{"compound": "Pb4S3O", "space_group": "Pm", "method": "rVV10", "V/N [Å^3/atom]": 26.5}
{"compound": "PtGaGe", "space_group": "F-43m", "method": "vdW-DF3-opt2", "softest optical mode frequency at q = 0 (negative if unstable) [cm-1]": 156.4}
{"compound": "InAl2AsSb2", "space_group": "P3m1", "system": "same cell size and shape as InGa2AsSb2", "method": "HSE06 hybrid DFT", "theoretical minimum direct band gap [eV]": 0.422}
{"compound": "Ge3Si", "space_group": "R3m", "method": "evGW0@r²SCAN", "theoretical minimum direct band gap [eV]": 1.250}
{"compound": "Ga2TeSe", "space_group": "P-6m2", "method": "r²SCAN+D3(BJ)", "softest optical mode frequency at q = 0 (negative if unstable) [cm-1]": 18.17}
{"compound": "Ca2N2S", "space_group": "C2/c", "method": "DFT (PBEsol)", "E_f [eV atom⁻¹]": -1.20}
{"compound": "AlBNP", "space_group": "P3m1", "system": "(0001) biaxial strain, ε = +0.75%", "method": "AM05", "theoretical minimum direct band gap [eV]": 1.274}
{"compound": "InHgBi2As2", "space_group": "Pm", "method": "PET-OMat-S (machine-learned potential)", "softest optical mode frequency at q = 0 (negative if unstable) [cm-1]": 22.35}
{"compound": "Pt7Au", "space_group": "Fm-3m", "method": "EAM (force field)", "aggregate compressional wave velocity VP [km s⁻¹]": 3.985, "transverse elastic wave velocity in the polycrystal [km s⁻¹]": 1.572, "elastic Debye temperature θD [K]": 213.7}
{"compound": "trivanadium silicide", "space_group": "P4/mmm", "experimental value": "V3Si (Pm-3n): formation enthalpy -150.62 kJ/mol (298 K)", "method": "PET-OMat-S (machine-learned potential)", "E_f [eV atom⁻¹]": -0.33}
{"compound": "CdHg2ZnS3Se", "space_group": "Pm", "method": "HSE06 hybrid DFT", "Cd–neighbour distance averaged over the 4 closest atoms [Å]": 2.561, "Hg–neighbour distance averaged over the 4 closest atoms [Å]": 2.586}
{"compound": "Cu2Al2SeS3", "space_group": "C2", "system": "+2% uniaxial strain along [010]", "method": "r2SCAN meta-GGA", "remark": "without LO-TO splitting", "highest phonon wavenumber at q = 0 (without LO–TO splitting) [cm-1]": 432}
{"compound": "SrMgC2O6", "space_group": "R-3", "system": "-2% biaxial strain in the (0001) plane", "method": "r2SCAN meta-GGA", "V/N [Å^3/atom]": 11.3}
{"compound": "In3B2P4Sb", "space_group": "R3m", "method": "HSE06 hybrid DFT", "V/N [Å^3/atom]": 20.3}
{"compound": "barium metasilicate", "space_group": "R-3m", "system": "uniaxially strained by -1.5% along [1-100]", "method": "r2SCAN meta-GGA", "V/N [Å^3/atom]": 11.7}
{"compound": "NbInSn", "space_group": "Cmcm", "system": "same cell size and shape as ZrInSn", "method": "r2SCAN meta-GGA", "softest optical mode frequency at q = 0 (negative if unstable) [cm-1]": 49.92}